First-principles data

- amorphous-phase InGaZnO4, In atom (bonded to 6 O; to 5 O without the defect; 3.15 Å from the defect) at interstitial H (charge +1; as a hydroxyl; nearest metals Zn at 2.3 Å, Zn at 2.3 Å, Zn at 2.6 Å, Zn at 2.6 Å and In at 2.8 Å): r²SCAN (remark: not checked against measurements; a learned potential made the glass; without the cell's charged background, about 0.2 eV higher per unit of positive charge; with the core hole its sign may differ) In 1s XPS binding energy shift (initial-state approximation) referenced to the mean of all In sites in the defect-free film 0.51 eV, initial-state ΔBE(In 1s) vs. the same atom without the defect 0.13 eV
- non-crystalline In–Ga–Zn oxide with [In]:[Ga]:[Zn] = 3:1:2, In atom (bonded to 4 O and 1 H; to 5 O without the defect; 1.84 Å from the defect) at an O vacancy holding one H (charge +1; as H on metal; the missing O was bonded to 3 In and 1 Zn; nearest metals Zn at 1.7 Å, In at 2.2 Å, In at 2.5 Å, In at 2.6 Å and In at 3.4 Å): r²SCAN (remark: not checked against measurements; a learned potential made the glass; includes a lasting rearrangement of the glass; without the cell's charged background, about 0.2 eV higher per unit of positive charge; with the core hole its sign may differ) In 1s XPS binding energy shift (initial-state approximation) referenced to the mean of all In sites in the defect-free film 0.31 eV, initial-state ΔBE(In 1s) vs. the same atom without the defect 0.36 eV